DFT results

crystal & space group & method & wavelength (dip in reflectance) [nm] & reflectance (dip in reflectance) [%] \\
\hline
Mg$_{2}$ZrZn$_{9}$ & No. 166 & r2SCAN meta-GGA & 630 & 57 \\